DFT results

| Formula | Symmetry | Functional | Reflectivity at 450 nm [%] | Reflectivity at 550 nm [%] | Reflectivity at 633 nm [%] | Reflectivity at 650 nm [%] |
|---|---|---|---|---|---|---|
| Ni2BiS | No. 51 | r²SCAN+rVV10 | 39 | 46 | 45 | 46 |
| NiPdCu2 | No. 123 | r2SCAN | 59 | 64 | 68 | 68 |
| CoRhZnSn | F-43m | r2SCAN | 45 | 54 | 56 | 57 |
| NdIr5 | No. 191 | r2SCAN | 60 | 67 | 70 | 71 |
| ScPt6Sn | P4/mmm | r2SCAN | 66 | 56 | 58 | 59 |
| SrAuGa | No. 187 | r2SCAN | 57 | 59 | 66 | 67 |
| BaRuAsF | No. 129 | r2SCAN | 30 | 39 | 47 | 45 |
| La2AuSn3 | Fmmm | r2SCAN | 47 | 48 | 53 | 54 |